First-principles data

Crystal; Space group; System; Method; Remark; Result; experiment
hexagonal close-packed Ti; -; dilute Cu dopant; r2SCAN; it replaces Ti; "impurity solution energy relative to its pure element 0.18 eV; ΔH_sol at saturation 0.53 eV; solute misfit volume -6.5 Å³ per solute atom; strongest solute–vacancy binding energy among neighboring sites 0.22 eV"; -
titanium selenide (Ti₃Se₄); C2/m, no. 12; dilute Si dopant; r2SCAN; "it replaces Se; with a chemical potential of -1.81 eV for the replaced atom"; impurity solution energy relative to its pure element 0.61 eV; -
β-Si₃N₄; P6₃/m, no. 176; complex of B substituting for Si and Ti substituting for Si; r2SCAN; -; energy of the lowest-lying structure found with net charge -1 and pair distance 3.89 Å, referenced to the closest pair 0.18 eV; -
Ag2CdSnSeS3; Cm; interstitial H, in the growth that favours it most; r2SCAN+rVV10 with HSE06 band edges; -; "formation energy (charge +1, Fermi level at VBM) 0.48 eV; formation energy (charge 0, Fermi level at VBM) 1.58 eV; formation energy (charge -1, Fermi level at VBM) 2.89 eV"; -
Sr2Zr7O16; R-3; (11-23) surface, ending in 2 O over 3 O; r2SCAN; -; scalar surface stress ½ Tr f (positive if tensile) 3.6 N/m; -
barium aluminum arsenide (Ba₃Al₃As₅); R3̄c, no. 167; As monovacancy, site 18e at 0.63 0 0.25; r2SCAN+rVV10 with HSE06 band edges; further charges may be stable; 300 K emission peak width (FWHM) for capture of a VBM hole by the 0 charge state 0.37 eV; -
CrSi2-type TaGe₂; -; (101̄0) facet, outermost layer 2 Ge, subsurface Ge; r2SCAN; -; WF 4.7 eV; -
Cu2MoO4(SeO3); P21/c; -; r2SCAN+rVV10; -; "ΔE_hull 19 meV atom⁻¹; atomization energy per atom 4.64 eV/atom; calculated density 4.71 g/cc"; density 4.607 g/cm³ (calculated from unit cell, X-ray)
barium zirconium sulfide (Ba₂ZrS₄); I4/mmm, no. 139; neutral S monovacancy, site 4e at 0 0 0.16, S-rich; r2SCAN+rVV10; -; defect formation enthalpy ΔHf 1.5 eV; -
wurtzite AlN; P63mc; B on Al's site next to C on N's site; r2SCAN; "B_Al–C_N(+5) has rearranged away from the named sites; B_Al–C_N(+5) may not be converged"; metastable trap level Et − Ev (5+/4+) 0.06 eV; -
silver gallium telluride (AgGaTe₂); I4̄2d, no. 122; Ag-on-Ga antisite defect, in the growth that favours it most; r2SCAN+rVV10 with HSE06 band edges; -; defect formation enthalpy with the Fermi energy at midgap 0.59 eV; -
CdInPSe; R3m, no. 160; P-on-Se antisite defect, in the growth that favours it most; r2SCAN+rVV10 with HSE06 band edges; -; defect formation enthalpy with the Fermi energy at midgap 0.61 eV; -
Cd₃(AsO₄)₂; P2₁/c, no. 14; Cl substituting for O, site 4e at 0.12 0.56 0.11; r2SCAN with HSE06 band edges; -; "trap level Et − Ev (+/-) 3.03 eV; trap depth Ec − Et (+/-) 0.48 eV"; -
strontium iridium oxide (Sr₇Ir₄O₁₉); P1̄, no. 2; -; r2SCAN; -; E_f -2.0 eV/atom; -
Cs₂GeSe₃; C2/m, no. 12; (201̄) facet, outermost layer Cs, subsurface Se, from the bulk band edges; r2SCAN+rVV10; -; valence band maximum below the vacuum level 3.5 eV; -
Ni-Pt compound NiPt₃; P4/mmm, no. 123; neutral Ni monovacancy, Ni-rich; r2SCAN; -; defect formation enthalpy ΔHf 1.4 eV; -
Ta2NiP; P21/m; (001) surface, ending in Ta over P; r2SCAN; -; Δz of surface Ta (positive away from the slab center) -0.40 angstrom; -
Sc-Ru-In compound Sc₂RuIn; P4/mmm, no. 123; (100) facet, outermost layer half a layer of Sc, subsurface RuIn; r2SCAN; -; scalar surface stress ½ Tr f (positive if tensile) 1.3 N/m; -
Zn2V2O7; P-1; (001) surface, ending in 2 O over Zn; r2SCAN; -; scalar surface stress ½ Tr f (positive if tensile) 3.7 N/m; -
Ba-Zn-Al compound Ba₆ZnAl; I4/mmm, no. 139; (101) facet, outermost layer half a layer of Zn, subsurface Ba; r2SCAN; -; E_surf 0.4 J m-2; -
Sr-Pt-Au-Ga compound Sr₂Pt₃AuGa₄; P4̄m2, no. 115; (001) facet, outermost layer half a layer of Sr, subsurface Pt; r2SCAN; -; WF 2.4 eV; -
SrSiO3; Pm-3m; Sr vacancy, in the growth that favours it most; r2SCAN with HSE06 band edges; -; "formation energy (charge +2, Fermi level at VBM) 3.78 eV; formation energy (charge -1, Fermi level at VBM) 4.14 eV; formation energy (charge -2, Fermi level at VBM) 4.97 eV"; -
lanthanum gallium nitride (La₂GaN₃); C2/c, no. 15; Cr substituting for Ga, in equilibrium with the phases into which the crystal would decompose; r2SCAN with HSE06 band edges; further charges may be stable; "formation energy (charge +3, Fermi level at VBM) -4.07 eV; formation energy (charge +2, Fermi level at VBM) -2.65 eV; formation energy (charge +1, Fermi level at VBM) -1.10 eV; formation energy (charge 0, Fermi level at VBM) 1.13 eV; formation energy (charge -1, Fermi level at VBM) 3.51 eV; formation energy (charge -2, Fermi level at VBM) 5.85 eV"; -
rutile SnO₂; -; complex of N substituting for O and Ta substituting for Sn; r2SCAN; "N_O–Ta_Sn(+6) may not be converged; the host may rearrange around N_O–Ta_Sn(+6); N_O(+5) can rearrange into a lower defect; N_O(+5) may not be converged; the host may rearrange around N_O(+5)"; binding energy Eb for (N_{O}–Ta_{Sn})⁶⁺ from N_{O}⁵⁺ + Ta_{Sn}⁺ (> 0 is attractive) -0.56 eV; -